Computed values

| formula | symmetry | case | functional | lattice constant a [Å] | unit-cell edge length c [Å] | mass density [g/cc] | nearest-neighbor distance averaged over all atoms [Å] | shortest bond length from U to its first coordination sphere [Å] | maximum first-shell U–neighbour separation r_max [Å] |
|---|---|---|---|---|---|---|---|---|---|
| UPt2In | I4/mmm, no. 139 | +1% isotropic strain within the (001) plane | DFT (PBEsol) | 4.808 | 6.669 | 16.01 | 2.925 | 2.925 | 2.925 |